{"compound": "GaSb3STe2Se3", "space_group": "Cm, no. 8", "method": "PBE+D3(BJ)", "V/N [Å³ per atom]": 27}
{"compound": "Na2TaVO6", "space_group": "Fm-3m, no. 225", "system": "under 12 GPa pressure", "method": "rev-vdW-DF2", "calculated Eg^dir [eV]": 0.726}
{"compound": "In3Al2GaSe6", "system": "sheet, +0.75% biaxial strain in its plane", "method": "WC", "remark": "doubtful", "CBM depth below vacuum [eV]": 4.4}
{"compound": "MgGe2PbO5", "space_group": "P3m1, no. 156", "system": "lattice fixed to that of MgGe2SnO5", "method": "rVV10", "remark": "doubtful: the gap is so narrow that the bands may be crossed or inverted", "calculated electronic band gap [eV]": 0.0}
{"compound": "In5GaAs6", "space_group": "Cm, no. 8", "system": "under biaxial strain of +3.6% in the (001) plane", "method": "MACE-MPA-0 (machine-learned potential)", "energy relative to the unstrained structure [meV/atom]": 22.91, "half-trace of the in-plane stress tensor (compression negative) [GPa]": 3.387}
{"compound": "SrCaTi2O6", "space_group": "P4/mmm, no. 123", "method": "DFT (PBE)", "me* [mₑ]": 0.54}
{"compound": "CuSiN2", "space_group": "I-42d, no. 122", "system": "under 2.5 GPa pressure", "method": "RPBE", "largest local magnetic moment (spin contribution) [μB]": 0.450}
{"compound": "ZrGa3", "space_group": "I4/mmm, no. 139", "system": "lattice fixed to that of TiGa3", "method": "DFT (PBE)", "average nearest-neighbour interatomic distance [Å]": 2.693, "⟨dNN⟩ (Zr site, 12-fold coordination) [Å]": 2.841}
{"compound": "Ag3Cl2Br", "space_group": "I4/mmm", "method": "DFT (PBEsol)", "Debye characteristic temperature from elastic data [K]": 146.0}
{"compound": "MgEu", "space_group": "Pm-3m, no. 221", "system": "uniaxial [001] strain of -3%, laterally clamped", "method": "DFT (PBE)", "average nearest-neighbour interatomic distance [Å]": 3.430, "smallest first-neighbour distance of magnesium [Å]": 3.430, "d_max from Mg to its first coordination shell [Å]": 3.430}
{"compound": "WMoO6", "system": "two-dimensional crystal, uniaxial Δa/a0 = +1.5%, with a the shortest lattice vector", "method": "hybrid DFT (HSE06)", "remark": "doubtful", "CBM depth below vacuum [eV]": 6.9}
{"compound": "BaSrZr2O6", "space_group": "Pmm2, no. 25", "system": "uniaxially strained by +1.2% along [001]", "method": "rigid-ion Morse (force field)", "remark": "doubtful", "V/N [Å³ per atom]": 15}
{"compound": "CuInTe2", "space_group": "P3m1, no. 156", "method": "DFT (PBE)", "E_form [eV/atom]": -0.2, "observed": "CuInTe2 (I-42d): formation enthalpy = -107.1 kJ/mol"}
{"compound": "GaBNAs", "space_group": "P3m1, no. 156", "system": "under 1.5 GPa pressure", "method": "rev-vdW-DF2", "relative volume variation [%]": -3.437}
{"compound": "Cu2SnS3", "space_group": "Cm", "system": "-2% uniaxial strain along [100]", "method": "DFT-LDA", "DOS within ~0.4 eV of EF [states/eV per atom]": 0.357}
{"compound": "LaPbAlNbO6", "space_group": "F-43m, no. 216", "system": "under biaxial strain of +1% in the (111) plane", "method": "DFT (r2SCAN)", "lattice constant a [Å]": 7.868, "volumetric mass density [g/cc]": 7.667, "average nearest-neighbour interatomic distance [Å]": 2.076, "smallest first-neighbour distance of niobium [Å]": 2.021, "d_max from Nb to its first coordination shell [Å]": 2.036, "lattice strain perpendicular to the (111) planes [%]": -1.279}
{"compound": "S", "space_group": "P3121", "method": "DFT (PBE)", "remark": "doubtful: it relaxed to a cell whose proportions differ from the given one's by over 8%", "elastic modulus C13 [GPa]": 1.39, "elastic modulus C33 [GPa]": 93.62, "elastic modulus C44 [GPa]": 0.99, "Poisson's ratio (Hill)": 0.256, "observed": "S (amorphous, glassy): Poisson's ratio = 0.379 (273 K)"}
{"compound": "Y2MnP3", "space_group": "P63/mmc, no. 194", "method": "DFT (PBE)", "lattice constant a [Å]": 8.332, "lattice constant c [Å]": 7.279}
{"compound": "NiAs-type PtSn", "space_group": "P63/mmc", "system": "-1% uniaxial strain along [11-20]", "method": "DFT (PBEsol)", "DOS at the Fermi level [states/eV per atom]": 0.371, "average band velocity magnitude at EF [10⁵ m/s]": 9.844, "energy relative to the unstrained structure [meV/atom]": 0.327, "tension-positive uniaxial stress [GPa]": -0.436}
{"compound": "VSiC2", "space_group": "P63mc, no. 186", "method": "PET-OMat-S (machine-learned potential)", "E_form [eV/atom]": 0.1}
{"compound": "W4S7Te", "space_group": "P3m1, no. 156", "system": "uniaxial [11-20] strain of +3%, laterally clamped", "method": "GFN1-xTB (tight binding)", "me* [mₑ]": 0.62}
{"compound": "GeSi2N4", "space_group": "R3m, no. 160", "system": "uniaxially strained by -2.4% along [1-100]", "method": "DFT (PBE)", "remark": "doubtful", "orientationally averaged effective hole mass (harmonic average) [mₑ]": 0.814, "energy relative to the unstrained structure [meV/atom]": 9.095}
{"compound": "CaAl2SnO6", "space_group": "R32", "method": "DFT (r2SCAN)", "me* [mₑ]": 0.35}
{"compound": "HfTiVN3", "space_group": "P3m1, no. 156", "method": "DFT (PBE)", "DOS within ~0.4 eV of EF [states/eV per atom]": 0.523}
{"compound": "CsTlP2S6", "space_group": "Imm2, no. 44", "system": "(100) biaxial strain, ε∥ = +2.4%, ε⊥ = 0", "method": "DFT (PBEsol)", "energy relative to the unstrained structure [meV/atom]": 2.298, "half-trace of the in-plane stress tensor (compression negative) [GPa]": 0.609}
{"compound": "Ba2RuVO6", "space_group": "P4/mmm", "system": "+2% uniaxial strain along [110]", "method": "DFT (PBE)", "remark": "doubtful", "spin polarization P close to the Fermi level [%]": -7.88}
{"compound": "ZnGeCSe", "space_group": "I212121, no. 24", "system": "under biaxial strain of +4.5% in the (100) plane", "method": "DFT (PBE)", "calculated electronic band gap [eV]": 0.3}
{"compound": "SnGeSi14", "space_group": "Amm2, no. 38", "method": "GFN1-xTB (tight binding)", "remark": "doubtful: the gap is so narrow that the bands may be crossed or inverted", "calculated Eg^dir [eV]": 0.428}
{"compound": "Fe6Co5Ni", "space_group": "Pmmm, no. 47", "method": "vdW-DF-cx", "magnetic moment [μ_B/atom]": 2.2}
{"compound": "Eu2Ir3Pb5", "space_group": "Cmc21", "method": "PBE+U", "E_form [eV/atom]": -0.2}
{"compound": "Cd3MnTe4", "space_group": "Pmm2, no. 25", "system": "under biaxial strain of +1.5% in the (001) plane", "method": "DFT (PBEsol)", "magnetic moment [μ_B/atom]": 0.0}
{"compound": "TiLi2Al", "space_group": "Fm-3m", "method": "DFT (PBE)", "V/N [Å³ per atom]": 15}